Calculated properties

| Crystal | System | Method | Distance between the Ru–Ru neighbours stretched most by the load at the highest stress [Å] | Radius of the largest empty sphere at the stress maximum, to the nearest atomic centre [Å] | Largest lateral relative displacement of neighbouring atom pairs at maximum stress [Å] |
|---|---|---|---|---|---|
| (11-21)[1-100] symmetric tilt boundary in hexagonal close-packed Ru | pulled along its normal at 0 K with the lateral lattice held, 40-site bicrystal 4.7 Å across at its narrowest with boundaries 13 Å apart, 450 eV cutoff, strain counted from the clean bicrystal's length | DFT-r2SCAN | 3.47 | 2.0 | 0.4 |